DFT results

HSE06 run on (100) FeIr2Pt surface (I-4m2), 3.8 Å thick layer finished: calculated band gap = 0.00 eV
r2SCAN+D4 run on ordered InTe0.5Se0.5 (Cm), 2D form, thickness of 2 layers finished: cleavage energy = 0.30 J/m2
PBEsol run on LaSc2Ga2 (Fmmm) finished: volume = 23.3 Å³/atom
HSE06 run on Ca2RhZn3 (P63/mmc), (10-10) surface, 13.8 Å film finished: work function = 2.61 eV
SOGGA run on (10-10) Sc3Ir2Co surface (P-3m1), 11.6 Å thick layer finished: magnetic moment = 0.04 μB/atom
PET-OMat-S (machine-learned potential) run on (100) ThCr2Si2-type RbCo2Se2 surface (I4/mmm), 7.6 Å thick layer finished: surface energy = 0.36 J/m2
LDA run on ordered WS0.5Te1.5 (P-3m1) (remark: doubtful: it includes the strain energy of another functional's geometry) finished: formation energy = -0.28 eV/atom
PBEsol run on Cs3Bi3S3Te2Se (Cm) finished: bulk modulus = 34 GPa